{"compound": "Cl-covered Si(110) surface", "system": "band of the Si-Cl stretch of Cl bonded to Si (one mode per cell) at the reacting site before the step H(g) + Cl* → HCl(g) (at a surface Si atom), A_cell = 1.3 nm²", "method": "rev-vdW-DF2", "harm. freq. [1/cm]": 535}
{"compound": "amorphous SiO2 with 4.1 Si-CH3 per nm²", "system": "band of the rock of CH3 bonded to Si (the lower in wavenumber of 2 such; 2 modes per cell), A_cell = 1.5 nm²", "method": "r2SCAN+rVV10", "remark": "such values missed their lab check in r2SCAN+rVV10; one small patch, and a learned potential made the glass", "intensity-weighted ⟨ν̃_harm⟩ [1/cm]": 729, "harmonic wavenumber with deuterium substituted for hydrogen [1/cm]": 572}